Simulation summary

We ran r2SCAN meta-GGA on TaBa2O4 (#139) (pressure: 6 GPa) and found that its mean atomic volume is 15.3 Å3/atom. When Tl2Zn (#140) (lattice fixed to that of ZnIn2) is calculated with HSE06 hybrid DFT, the theoretical energy band gap is 0.00 eV.